First-principles data

r2SCAN+rVV10//rev-vdW-DF2 gives the surface reaction CH3NCH2_ads → CH3NCH_ads + H_ads on single-crystal Mo(110) (remark: not checked against measurements) a reaction energy (each species adsorbed separately) of -0.75 eV.
optB88-vdW//r2SCAN+rVV10 gives the reaction O-H* + MoCl5 → O-MoCl4* + HCl at a full inhibitor layer of pyrrole (bound by pyrrole + OH* → C4H4N* + H2O; 2.7 per nm²), less one molecule per cell, on amorphous Al2O3 surface with an OH density of 7.2 nm⁻² (slab cell with a surface area of 1.11 nm²) (remark: not checked against measurements; one patch of a glass that a learned potential made; the slab has a lower form) a reaction energy (from the separated reactants to the adsorbed products) of -1.53 eV.
r2SCAN+rVV10//rev-vdW-DF2 predicts that scission of CH3CH* into CH2CH* and H* on γ-TiAl(110) terminated by Al (remark: not checked against measurements; the slab's lower magnetic state isn't used) has a reaction energy (each species adsorbed separately) of 0.07 eV.
ωB97M-V//r2SCAN+rVV10 predicts that the reaction O-Hf(NEtMe)3* → O-Hf(NEtMe)(NMeCHMe)* + HNEtMe (hydrogen transfer between ligands; following O-H* + Hf(NEtMe)4 → O-Hf(NEtMe)3* + HNEtMe; the grafted Hf is bonded to one O and one OH of the surface) on low-cristobalite SiO2(101) with 4.9 single silanol groups per square nanometre (lateral cell area of 1.63 nm²) (remark: not checked against measurements) has a reaction energy (to the separated products, at the best site found) of 2.44 eV.
r2SCAN+rVV10//rev-vdW-DF2 predicts that the I2_ad → 2 I_ad step on the Si-terminated (112) slab of tetragonal WSi2 (remark: not checked against measurements) has a reaction energy (each species adsorbed separately) of -2.21 eV.
rev-vdW-DF2 predicts that the reaction WOF4* → WF4* + O* on W(110) (remark: this method puts whole depositions too far uphill) has a reaction energy (each species adsorbed separately) of -0.96 eV.
rev-vdW-DF2//r2SCAN+rVV10 gives the reaction Br* + H* → HBr(g) (recombinative desorption) at neighbouring atoms of two dimers in one row (Ge-Br and Ge-H) on clean Ge(001)-(2×1) apart from the reaction site (lateral cell area of 2.56 nm²) (remark: not checked against measurements) a reaction energy (to the separated products) of 1.64 eV.
HSE06-D3(BJ)//r2SCAN+rVV10 predicts that the etch step (*N)2(*NH)Si(NH2) + HF(g) → (*N)2SiF(NH2)···*NH2 (HF adding across the Si-N back bond (to *NH), with a neighbouring group of the surface as the proton's relay) on NH2/NH-terminated a-Si3N4 (4.3 NH2 nm⁻², 4.3 NH nm⁻²) (at the Si that starts bonded to N at 1.71, N at 1.71, N at 1.81 and N at 1.85 Å, 1.16 nm² cell) (remark: not checked against measurements; its edge-sharing tetrahedra may be unusually reactive; one patch of a glass that a learned potential made; one site of one small amorphous model; other bonds change too; the surface is metastable, as it has a lower form) has a reaction energy (from the separated reactants to the product) of -2.75 eV.
r2SCAN+rVV10//rev-vdW-DF2 predicts that the dissociation step *CH3C(C)CHCCH2 → *CH3C(C)CH + *CH2C on the (0001) facet of Ru (remark: not checked against measurements) has a reaction energy (each species adsorbed separately) of -0.27 eV.
ωB97M-V//r2SCAN+rVV10 predicts that the reaction CH3* + H* → CH4(g) (recombinative desorption) at two neighbouring top atoms (In-CH3 and Ga-H) on otherwise H-terminated GaN(0001) (H adatoms at 0.75 per surface atom, 1.05 nm² cell) (remark: not checked against measurements) has a reaction energy (to the separated products) of 1.41 eV, a reaction energy (to the adsorbed products, before desorption) of 1.04 eV and a desorption energy of the gaseous product of 0.37 eV.
HSE06-D3(BJ)//r2SCAN+rVV10 predicts that the reaction O-[C4H12NSi]* + HfCp(NMe2)3 → O-Hf(C5H5)(NMe2)2* + [C4H12NSi]NMe2 (HfCp(NMe2)3 = (cyclopentadienyl)tris(dimethylamido)hafnium) at a full inhibitor layer of bis(dimethylamino)dimethylsilane (bound by SiMe2(NMe2)2 + H* → SiC4H12N* + C2H7N; 1.7 per nm²), less one molecule per cell, on amorphous HfO2 surface with an OH density of 6.7 nm⁻² (slab cell with a surface area of 1.19 nm²) (remark: not checked against measurements; one patch of a glass that a learned potential made) has a reaction energy (from the separated reactants to the adsorbed products) of -1.38 eV and a reaction energy (from the separated reactants to the separated products) of -0.02 eV.
r2SCAN+rVV10 predicts that the reaction SiMe3(NMe2) → C5H14NSi* + H* (by C-H scission; SiMe3(NMe2) = (dimethylamino)trimethylsilane) on clean Ir(111) (slab cell with a surface area of 1.02 nm²) (remark: not checked against measurements) has a reaction energy (from the separated reactants to the adsorbed products, with the surface annealed) of -1.91 eV.
optB88-vdW//rev-vdW-DF2 gives Ti(NH)I3* + H* → Ti(NH)I2* + HI* on TiN(100) (N/Ti termination) (remark: this method puts whole depositions too far uphill) a reaction energy (each species adsorbed separately) of 1.68 eV.
rev-vdW-DF2//r2SCAN+rVV10 gives the etch step *Rh + *Cl → RhCl(g) (the Rh is an adatom, and takes Cl from the terrace) on Rh(111) with 1.0 Cl per nm² on its terrace (0.99 nm² cell) (remark: not checked against measurements; its electronic state is in doubt; r2SCAN+rVV10's magnetism here may be an artefact) a reaction energy (to the adsorbed products, before desorption) of -0.02 eV.
RPBE//rev-vdW-DF2 gives the reaction Co(acac)* + H* → Co* + Hacac* on Si-terminated CoSi2(111) (Hacac: acetylacetone (enol), acac: acetylacetonate) (remark: this method puts whole depositions too far uphill) a reaction energy (each species adsorbed separately) of 0.48 eV.
RPBE//rev-vdW-DF2 gives Mo(NH2)Cl* → MoCl* + NH2* on the Mo/N-terminated β-Mo2N(001) surface (remark: this method puts whole depositions too far uphill; the program warned about an electronic state) a reaction energy (each species adsorbed separately) of 0.55 eV.
RPBE//rev-vdW-DF2 predicts that CH3CH(CH2)CH3* → CH3C(CH2)CH3* + H* on Al/Ni-terminated NiAl(110) (remark: not checked against measurements) has a reaction energy (each species adsorbed separately) of -0.14 eV.
r2SCAN+rVV10//rev-vdW-DF2 predicts that the surface reaction CHNH2_ads → CHNH_ads + H_ads on single-crystal Cu(111) (remark: not checked against measurements) has a reaction energy (each species adsorbed separately) of -0.12 eV.
r2SCAN+rVV10 gives the reaction RuCp2 → Ru(C5H5)* + C5H5* (RuCp2 = bis(cyclopentadienyl)ruthenium) on amorphous Ta2O5 with 4.7 OH per nm² (1.27 nm² cell) (remark: not checked against measurements; one patch of a glass that a learned potential made; the slab has a lower form) a reaction energy (from the separated reactants to the adsorbed products) of 0.93 eV.
r2SCAN+rVV10//rev-vdW-DF2 gives the surface reaction SiH2OCH3(a) → CH3O(a) + SiH2(a) on ZrSi2(021) terminated by Si (cell with c < a < b) (remark: not checked against measurements) a reaction energy (each species adsorbed separately) of -0.50 eV.
r2SCAN+rVV10//rev-vdW-DF2 predicts that the fragmentation of surface-bound SiF2CH3 into surface-bound CH3 and SiF2 on the Si-terminated (021) plane of C49-type TiSi2 (a shortest, b longest) (remark: not checked against measurements) has a reaction energy (each species adsorbed separately) of -0.26 eV.
rev-vdW-DF2 predicts that the reaction CH2OH* → HCHO* + H* on Si-terminated hexagonal MoSi2(10-11) (remark: not checked against measurements; the surface itself rearranges) has a reaction energy (each species adsorbed separately) of -0.80 eV.
r2SCAN+rVV10//rev-vdW-DF2 gives the dissociation of adsorbed Ta(CH3O)3(NH) to adsorbed Ta(CH3O)2(NH) and CH3O on N-terminated ε-TaN(10-11) (remark: this method puts whole depositions too far uphill) a reaction energy (each species adsorbed separately) of -0.94 eV.
RPBE//r2SCAN+rVV10 gives the reaction H* + H* → H2(g) (recombinative desorption) at neighbouring atoms of two dimers in one row (Ge-H and Ge-H) on H-covered Ge(001) with 2×1 reconstruction, in which the first atom is dimerized with one Sb atom (Sb site unoccupied by H, 2.56 nm² periodic cell) (remark: not checked against measurements) a reaction energy (to the separated products) of 1.01 eV, a reaction energy (to the adsorbed products, before desorption) of 1.04 eV and a desorption energy of the gaseous product of -0.03 eV.